{"formula": "chromous oxide", "sg": "I4/mmm, no. 139", "case": "double counting: following, kelvin: 600", "xc": "PBEsol+DMFT at 600 K, paramagnetic", "charge gap of the paramagnetic DMFT solution [eV]": 0.0, "largest screened local moment along one axis from paramagnetic DMFT [μB]": 3.8, "largest instantaneous local magnetic moment along one axis from DMFT [μB]": 3.89}
{"formula": "V2SiO4", "sg": "Fd-3m, no. 227", "case": "double counting: following, kelvin: 600", "xc": "PBEsol+DMFT at 600 K, paramagnetic", "charge gap of the paramagnetic DMFT solution [eV]": 2.1, "largest screened local moment along one axis from paramagnetic DMFT [μB]": 2.9, "largest instantaneous local magnetic moment along one axis from DMFT [μB]": 2.95}
{"formula": "Co3Si", "sg": "Fm-3m", "case": "j: 0.44, double counting: fixed, kelvin: 600", "xc": "PBEsol+DMFT at 600 K with J = 0.44 eV and a fixed double counting, paramagnetic", "charge gap of the paramagnetic DMFT solution [eV]": 0.0, "effective mass enhancement from dynamical mean-field theory": 2.1, "Sommerfeld coefficient γ per formula unit from DMFT [mJ/(mol K²)]": 97.1, "largest screened local moment along one axis from paramagnetic DMFT [μB]": 0.9, "largest instantaneous local magnetic moment along one axis from DMFT [μB]": 1.51, "experimental value": "Co3Si (phase not stated): band gap 0 eV (metallic, no gap)"}
{"formula": "Mn3B10", "sg": "C2/m, no. 12", "case": "double counting: fixed, kelvin: 600", "xc": "PBEsol+DMFT at 600 K with a fixed double counting, paramagnetic", "charge gap of the paramagnetic DMFT solution [eV]": 0.0, "effective mass enhancement from dynamical mean-field theory": 1.7, "Sommerfeld coefficient γ per formula unit from DMFT [mJ/(mol K²)]": 16.6, "largest screened local moment along one axis from paramagnetic DMFT [μB]": 0.5, "largest instantaneous local magnetic moment along one axis from DMFT [μB]": 1.83}